Calculated properties

When a surface Al atom (bonded to 3 O, and to Se of the adsorbate; 0.6 Å above the adsorbate-free surface's top heavy atom) beside reacted H2Se (split into HSe (on Al) and H (on O)) on clean (0001) face of Al2O3 in the alpha phase (coverage 0.73 per nm²) is calculated with PBEsol ΔSCF on r2SCAN+rVV10 geometries (remark: its lab check passed, but had no case like this; its calibration, in a metal, may not carry over; other products may be lower), the Al 2p3/2 binding energy (referenced to the vacuum level of the adsorbate-free surface, calibrated to one measured line) is 78.26 eV.